Simulation summary

r2SCAN-D4//ωB97X-D3(BJ) predicts that the gas-phase dissociative ionization e⁻ + Sn(vinyl)3 → Sn(vinyl)2⁺ + C2H3 + 2 e⁻ (remark: not checked against measurements) has a thermodynamic threshold (T = 0 K) of 9.38 eV.
ωB97M-V//ωB97X-D3(BJ) predicts that the gas-phase dissociative ionization e⁻ + AuCl(PMe3) → AuCl + PMe3⁺ + 2 e⁻ (remark: not checked against measurements) has a thermodynamic threshold (T = 0 K) of 10.77 eV.
CCSD(T)//ωB97X-D3(BJ) predicts that the gas-phase DEA reaction IrBr4 + e⁻ → IrBr3⁻ + Br (remark: not checked against measurements; a ground state's spin is unsure) has a thermodynamic threshold (T = 0 K) of -1.68 eV.
r2SCAN-D4//ωB97X-D3(BJ) gives the gas-phase DEA reaction PO2 + e⁻ → PO⁻ + O (remark: not checked against measurements) a thermodynamic threshold (T = 0 K) of 4.12 eV.
ωB97M-V//ωB97X-D3(BJ) predicts that the gas-phase DEA reaction GeFBr3 + e⁻ → GeBr3⁻ + F (remark: not checked against measurements) has a thermodynamic threshold (T = 0 K) of 1.06 eV.
ωB97M-V//ωB97X-D3(BJ) predicts that the gas-phase dissociative electron attachment e⁻ + Ru(OMe) → Ru⁻ + OCH3 (remark: not checked against measurements; an atom's spin-orbit lowering may be too small) has a thermodynamic threshold (T = 0 K) of 1.94 eV.
r2SCAN-D4//ωB97X-D3(BJ) predicts that the gas-phase dissociative ionization e⁻ + Zr(vinyl)Cl3 → Zr(vinyl)Cl2⁺ + Cl + 2 e⁻ (remark: not checked against measurements) has a thermodynamic threshold (T = 0 K) of 11.93 eV.
r2SCAN-D4//ωB97X-D3(BJ) predicts that the gas-phase ion-pair formation e⁻ + ZrF4(OMe2) → ZrF3(OMe2)⁺ + F⁻ + e⁻ (remark: not checked against measurements) has a thermodynamic threshold (T = 0 K) of 9.21 eV.
ωB97M-V//ωB97X-D3(BJ) predicts that the gas-phase ion-pair formation e⁻ + WF5(OSiMe3) → WF4(OSiMe3)⁺ + F⁻ + e⁻ (remark: not checked against measurements) has a thermodynamic threshold (T = 0 K) of 9.01 eV.
ωB97M-V//ωB97X-D3(BJ) predicts that the gas-phase dissociative ionization e⁻ + GaH3(NH3) → GaH3 + NH3⁺ + 2 e⁻ (remark: not checked against measurements) has a thermodynamic threshold (T = 0 K) of 10.92 eV.
CCSD(T)//ωB97X-D3(BJ) gives gas-phase OH⁺ formation via e⁻ + PH2(OH) → PH2 + OH⁺ + 2e⁻ (remark: not checked against measurements) a thermodynamic threshold (T = 0 K) of 16.67 eV.
CCSD(T)//ωB97X-D3(BJ) predicts that the gas-phase electron-impact dissociative ionization e + CdH2 → CdH⁺ + H + 2e (remark: not checked against measurements) has a thermodynamic threshold (T = 0 K) of 10.61 eV.
B2GP-PLYP-D3(BJ)//ωB97X-D3(BJ) gives dissociative electron capture by gaseous SeHCl to give SeCl + H⁻ (remark: not checked against measurements) a thermodynamic threshold (T = 0 K) of 2.40 eV.
r2SCAN-D4//ωB97X-D3(BJ) predicts that the gas-phase electron-impact dissociative ionization PH2Br + e⁻ → Br⁺ + PH2 + 2e⁻ (remark: not checked against measurements) has a thermodynamic threshold (T = 0 K) of 14.51 eV.
CCSD(T)//ωB97X-D3(BJ) predicts that the gas-phase dissociative ionization e⁻ + (CH2SiH3)2 → CH2SiH3⁺ (rearranged) + CH2SiH3 + 2 e⁻ (parent molecule: 1,4-disilabutane) (remark: not checked against measurements) has a thermodynamic threshold (T = 0 K) of 10.51 eV.
ωB97M-V//ωB97X-D3(BJ) predicts that the electron-impact fragmentation of InF(NH2)2 gas into the cation In(NH2)2⁺ and the atomic anion F⁻ (remark: not checked against measurements) has a thermodynamic threshold (T = 0 K) of 8.22 eV.
CCSD(T)//ωB97X-D3(BJ) gives NiCl2⁻ formation from gaseous NiCl2(C2H4) by electron-induced dipolar dissociation with loss of C2H4⁺ (remark: not checked against measurements) a thermodynamic threshold (T = 0 K) of 8.07 eV.
ωB97M-V//ωB97X-D3(BJ) predicts that the gas-phase dissociative ionization e⁻ + GeCl2(NHMe2) → GeCl(NHMe2) + Cl⁺ + 2 e⁻ (remark: not checked against measurements) has a thermodynamic threshold (T = 0 K) of 17.19 eV.
B2GP-PLYP-D3(BJ)//ωB97X-D3(BJ) predicts that the gas-phase dissociative ionization e⁻ + BBr3(PMe3) → BBr3⁺ + PMe3 + 2 e⁻ (remark: not checked against measurements) has a thermodynamic threshold (T = 0 K) of 11.95 eV.
B2GP-PLYP-D3(BJ)//ωB97X-D3(BJ) predicts that the gas-phase ion-pair formation e⁻ + SiMe(NMe2)2 → Si(NMe2)2⁺ + CH3⁻ + e⁻ (remark: not checked against measurements) has a thermodynamic threshold (T = 0 K) of 9.13 eV.
ωB97M-V//ωB97X-D3(BJ) predicts that the gas-phase dissociative ionization e⁻ + Ta(OEt)5 → Ta(OEt)4⁺ + OEt + 2 e⁻ (remark: not checked against measurements; a structure keeps a stray imaginary mode) has a thermodynamic threshold (T = 0 K) of 8.75 eV.
CCSD(T)//ωB97X-D3(BJ) gives the gas-phase dissociative electron attachment e⁻ + InMe(SiH3) → In(SiH3) + CH3⁻ (remark: not checked against measurements) a thermodynamic threshold (T = 0 K) of 1.14 eV.
PBE0-D3(BJ)//ωB97X-D3(BJ) gives the gas-phase electron-impact dissociative ionization RhOI2 + e⁻ → O⁺ + RhI2 + 2e⁻ (remark: not checked against measurements; a ground state's spin is unsure) a thermodynamic threshold (T = 0 K) of 17.36 eV.
B2GP-PLYP-D3(BJ)//ωB97X-D3(BJ) gives the gas-phase dissociative electron attachment e⁻ + SiH2(NSi2H6) → SiH(NSi2H6)⁻ + H (remark: not checked against measurements) a thermodynamic threshold (T = 0 K) of 1.58 eV.
PBE0-D3(BJ)//ωB97X-D3(BJ) gives dissociative electron capture by gaseous C2HCl3 to give CCl2CH + Cl⁻ (parent molecule: trichloroethylene) (remark: not checked against measurements) a thermodynamic threshold (T = 0 K) of 0.51 eV.
ωB97M-V//ωB97X-D3(BJ) predicts that the gas-phase dissociative ionization e⁻ + VOBr2 → VOBr + Br⁺ + 2 e⁻ (remark: not checked against measurements; unsure, as CCSD(T) disagrees) has a thermodynamic threshold (T = 0 K) of 14.84 eV.
ωB97M-V//ωB97X-D3(BJ) predicts that the gas-phase dissociative electron attachment e⁻ + MoH(CO)3 → Mo(CO)3⁻ + H (remark: not checked against measurements; unsure, as CCSD(T) disagrees) has a thermodynamic threshold (T = 0 K) of 0.78 eV.
CCSD(T)//ωB97X-D3(BJ) predicts that the gas-phase dissociative electron attachment e⁻ + GeH(OH)2 → GeH(OH)⁻ + OH (remark: not checked against measurements) has a thermodynamic threshold (T = 0 K) of 2.20 eV.
r2SCAN-D4//ωB97X-D3(BJ) gives the gas-phase dissociative electron attachment e⁻ + BF3(py) → BF3⁻ + pyridine (py: pyridine) (remark: not checked against measurements) a thermodynamic threshold (T = 0 K) of 1.43 eV.
r2SCAN-D4//ωB97X-D3(BJ) predicts that the gas-phase dissociative ionization e⁻ + CoOBr → CoBr⁺ + O + 2 e⁻ (remark: not checked against measurements; an electronic state is unsure) has a thermodynamic threshold (T = 0 K) of 13.21 eV.
PBE0-D3(BJ)//ωB97X-D3(BJ) gives the gas-phase ion-pair formation e⁻ + Hthd → (CH3)3CC(OH)CHCO⁻ (rearranged) + tBu⁺ + e⁻ (parent molecule: 2,2,6,6-tetramethyl-3,5-heptanedione (enol)) (remark: not checked against measurements) a thermodynamic threshold (T = 0 K) of 7.40 eV.
r2SCAN-D4//ωB97X-D3(BJ) gives the gas-phase dissociative electron attachment e⁻ + MgEt(OH) → MgEt + OH⁻ (remark: not checked against measurements) a thermodynamic threshold (T = 0 K) of 2.89 eV.